crystal & symmetry & system & method & remark & volume [Å³/atom] \\
\hline
Mg2ZnO3 & Immm & at 8 GPa & rigid-ion Morse (force field) & - & 9.0 \\
Zn$_{2}$InAl$_{2}$ & I4/mmm & - & HSE06 & - & 18.8 \\
Ba$_{2}$MnO$_{2}$Cl$_{2}$ & I4/mmm & - & r2SCAN+rVV10 & not the ground state & 20.5 \\
tetragonal ScIrRhSi2 & No. 119 & - & HSE06 & - & 15.4 \\
SrAg2SiS4 & I222 & - & HSE06 & - & 22.2 \\
ordered Ge$_{0.25}$Si$_{0.75}$ & P$\bar{6}$m2 & - & rMS-RPBEl & - & 20.9 \\
Sr$_{2}$Hf$_{3}$O$_{8}$ & C2/m & - & r²SCAN & - & 15.2 \\
GaAl$_{2}$NAs$_{2}$ & Imm2 & - & r²SCAN & - & 18.1 \\
BeZnSn2As4 & I-42m & - & ωB97X & - & 23.8 \\
MgLaY & Cmcm & - & GGA-PBEsol & - & 29.7 \\
TiZnGe & P$\bar{6}$m2 & - & SevenNet-l3i5 (machine-learned potential) & - & 16.0 \\
PbSnSSe & R3m & biaxial ε$_{∥}$ = -2%, (0001) plane & r²SCAN & - & 26.4 \\
IrAlCu$_{2}$ & P4mm & - & PET-OMat-S (machine-learned potential) & - & 13.0 \\
NiBi$_{2}$ & C2/m & under uniaxial strain of +0.8% in the [001] direction & GGA-PBEsol & - & 23.1 \\
SrMgAg$_{2}$Zn$_{2}$ & P$\bar{3}$m1 & - & r2SCAN+rVV10 & - & 21.3 \\
ordered Ge$_{0.75}$Si$_{0.25}$ & R3m & biaxial ε$_{∥}$ = -1%, (0001) plane & GFN1-xTB (tight binding) & - & 23.4 \\